Mg2ZnCdS4 (space group Cm, monoclinic) | PET-OMat-S (machine-learned potential) | bulk modulus B: 57 GPa
Mo6Cr7 (space group R-3m, rhombohedral) | SevenNet-0 (machine-learned potential) | bulk modulus B: 255 GPa
CaY2Se4 (space group Imma) | PET-OMAD-S (machine-learned potential) | bulk modulus B: 42 GPa
SrMg2Ag2Sn2 (space group R-3m, rhombohedral) | GGA-PBEsol | bulk modulus B: 49 GPa
MgPb4Se5 (space group C2/m) | MACE-MPA-0 (machine-learned potential) | bulk modulus B: 44 GPa
MgCdZn2Te4 (space group P3m1, trigonal) | PET-MAD-S 1.6 (machine-learned potential) | bulk modulus B: 41 GPa
TaNi2Au (space group Fmmm, orthorhombic) | SevenNet-0 (machine-learned potential) | bulk modulus B: 234 GPa
GeRhTe3 (space group R-3, rhombohedral) | rVV10 (remark: doubtful: it relaxed to a cell whose proportions differ from the given one's by over 8%) | bulk modulus B: 38 GPa
Ba4Ga (space group I4/m, tetragonal) | PET-MAD-S 1.6 (machine-learned potential) | bulk modulus B: 13 GPa
Zr4GaCo (space group I422, tetragonal) | MACE-MPA-0 (machine-learned potential) | bulk modulus B: 103 GPa
TiNbWAl (space group P4mm, tetragonal) | GGA-PBEsol | bulk modulus B: 171 GPa
RhPt2B (space group Pmmn) | GGA-PBEsol | bulk modulus B: 253 GPa
MnFeGe (space group Pmmn) | GGA-PBEsol | bulk modulus B: 161 GPa
PdAuCuSn4 (space group P2/m, monoclinic) | PET-MAD-S 1.6 (machine-learned potential) | bulk modulus B: 81 GPa
ScPt2In (space group P4/mmm, tetragonal) | PET-MAD-S 1.6 (machine-learned potential) | bulk modulus B: 134 GPa
LaAuGa2 (space group Cmcm, orthorhombic) | HSE | bulk modulus B: 85 GPa